Calculated properties

Crystal	Symmetry	Case	Functional	Remark	Result
potassium lithium titanium telluride (K2Li2TiTe4)	C222	-	SevenNet-0 (machine-learned potential)	-	enthalpy of formation -0.97 eV per atom
CoNi5 intermetallic	P4/mmm	+1.6% strain applied along the [110] axis	r²SCAN	-	volume per atom 10.6 Å^3/atom
AlB4N5	I-4	P = 8 GPa	PET-OMAD-S (machine-learned potential)	-	orientation-averaged phonon thermal conductivity at 300 K 185.2 W m⁻¹ K⁻¹; κL perpendicular to c at 300 K 186.6 W m⁻¹ K⁻¹; lattice thermal conductivity κL along c at 300 K 182.4 W m⁻¹ K⁻¹; average κL at 300 K (isotopically pure) 198.2 W m⁻¹ K⁻¹
WFe2Ni intermetallic	P4/mmm	P = 7.5 GPa	SCAN	-	net magnetic moment μ 0.48 μB per atom
Al5As3P2	Cm	P = 6 GPa	HSE06	-	min. optical phonon freq. at Γ (imag. as negative) 85.77 cm^-1
Sr2MgAs2	Cmc21	-	RS-DDH	-	calculated band gap 1.93 eV
S3SeVW	P3m1	-	HSE06+D3(BJ)	-	enthalpy of formation -0.98 eV per atom
TiRuIrAl intermetallic	F-43m	-	HSE06	-	calculated band gap 0.95 eV
mercury thallium lead chloride (HgTl2PbCl4)	C2/m	-	r²SCAN	-	electron effective mass m* 0.39 m0
In5N2PSb2	Imm2	-	r²SCAN	-	density of electronic states g(E) within roughly 0.4 eV on either side of the Fermi level 0.123 states/eV per atom; highest zone-center phonon frequency of the computed cell 473.7 cm^-1
magnesium yttrium platinum silicide (Mg3Y3PtSi2)	P-62m	-	r²SCAN	-	volume per atom 21.4 Å^3/atom
ZrNbAl4	F-43m	+1% biaxial strain in the (001) plane	PBEsol	-	density of electronic states g(E) within roughly 0.2 eV on either side of the Fermi level 0.391 states/eV per atom; ΔE vs. the undeformed cell 3.064 meV atom⁻¹; ⟨σ∥⟩ (tension positive) 2.911 GPa
sodium lanthanum cesium telluride (NaLa2CsTe4)	P2/m	in the unit cell of NaLa2TlTe4	GW (G0W0@PBE)	-	calculated band gap 2.10 eV
Cd2Hg2SSeTe2	Cmm2	-	PET-OMAD-S (machine-learned potential)	-	enthalpy of formation -0.30 eV per atom
LaO2ScTe	I4mm	-	PBEsol	-	volume per atom 18.7 Å^3/atom
Cu3S3SeTa	R3m	-	TASK	-	calculated band gap 2.27 eV
HfRhP	P-62m	on the lattice of TaRhP	PBEsol	-	e-ph resistivity at 300 K (I ∥ ab) 115.9 uOhm cm; phonon-limited resistivity along the c axis at 300 K 109.8 uOhm cm; λ 0.538; mean free path of electrons at 300 K 2.810 nm
aluminum indium nitride (AlIn3N4)	P-43m	-	r²SCAN+D4	-	volume per atom 14.0 Å^3/atom
potassium rubidium sulfide (KRbS)	P63/mmc	-	PBEsol	without LO-TO splitting	ω_max(Γ) 179 cm^-1
BaCaGe4S10	P1	-	PBEsol	without LO-TO splitting	ω_max(Γ) 406 cm^-1
Hf3S3Se2Te	P3m1	biaxially strained by +1.5% in the (0001) plane	LDA	-	density of electronic states g(E) within roughly 0.2 eV on either side of the Fermi level 0.191 states/eV per atom; ΔE vs. the undeformed cell 3.694 meV atom⁻¹; ⟨σ∥⟩ (tension positive) 1.979 GPa
IrCoZnGa	F-43m	-	MACE-MPA-0 (machine-learned potential)	-	arithmetic mean of the Voigt and Reuss shear moduli 67.83 GPa; aggregate Young's modulus Y (VRH) 181.9 GPa; elastic stiffness c11 244.6 GPa; elastic stiffness c12 163.7 GPa; elastic stiffness c44 95.89 GPa; νH 0.341
cadmium tin iodide (CdSn2I6)	C2/m	-0.5% strain applied along the [100] axis	r²SCAN+rVV10	-	ΔE vs. the undeformed cell 0.058 meV atom⁻¹; uniaxial tensile stress (negative in compression) -0.076 GPa
BiINa2O6	Fm-3m	-	HSE06	doubtful: two programs disagree under PBEsol	calculated minimum vertical band gap 3.591 eV